DFT results

* Ga3 Hf1 O3 Zr5 [Cm, no. 8]: PBEsol bulk modulus 152 GPa